{"compound": "amorphous HfO2 with 6.7 OH per nm²", "system": "reaction [C6H6N]* + InMe3 → Me* + [C6H6N]InMe2 (InMe3 = trimethylindium) at a full inhibitor layer of aniline (bound by aniline + OH* → C6H6N* + H2O; 4.2 per nm²), less one molecule per cell,, 1.19 nm² cell", "method": "rev-vdW-DF2//r2SCAN+rVV10", "remark": "not checked against measurements; from a constrained structure, not a true saddle; one patch of a glass that a learned potential made; the products lie above the transition state", "transition-state energy relative to the separated reactants [eV]": 0.44}